Calculated properties

formula; case; functional; d(Rh-C), central atom to ligand [Å]; d(Rh-O), central atom to ligand [Å]; Knizia IAO charge on the central Rh atom [e]; q_Bader of the central Rh [e]
gaseous Rh(C2H4)2(acac); acac: acetylacetonate; PBE0-D3(BJ); 2.101; 2.037; 0.70; 0.72